Calculated properties

* alpha-hafnium chloronitride: r²SCAN+D4 atomic volume 19.6 A^3/atom